Q: What does r2SCAN+U give for Ti2Si2O7 (space group P21/c, monoclinic)?
A: The bulk modulus K is 159 GPa.

Q: What does r2SCAN+rVV10 give for KFeTe2 (space group I-42d, tetragonal)?
A: The bulk modulus K is 20 GPa.

Q: What does DFT (r2SCAN) give for Ba3Tc2O7 (space group I4/mmm, tetragonal)?
A: The bulk modulus K is 137 GPa.

Q: What does r2SCAN+rVV10 give for AgMn2AlTe4 (space group I-4)?
A: The bulk modulus K is 46 GPa.

Q: What does DFT (r2SCAN) give for columbite-type MgNb2O6?
A: The bulk modulus K is 150 GPa.

Task: estimate the DFT (r2SCAN) result for HfTi8PbSi2C6 (space group P3m1, trigonal).
Answer: bulk modulus K 176 GPa

Q: What does r2SCAN+rVV10 give for CaSnGe2Se4 (space group P4/mmm, tetragonal)?
A: The bulk modulus K is 60 GPa.

Task: estimate the r2SCAN+U result for NiSiBO4 (space group I-4, tetragonal).
Answer: bulk modulus K 136 GPa

Q: What does DFT (r2SCAN) give for Mn2IrPd4Zn5 (space group P4/mmm, tetragonal)?
A: The bulk modulus K is 157 GPa.

Task: estimate the DFT (r2SCAN) result for Y2Fe3Ru (space group R-3m).
Answer: bulk modulus K 114 GPa

Q: What does DFT (r2SCAN) give for L21 Co2TiGe?
A: The bulk modulus K is 199 GPa.

Task: estimate the DFT (r2SCAN) result for Sr2Bi2NiMnGe2O12 (space group Cc).
Answer: bulk modulus K 140 GPa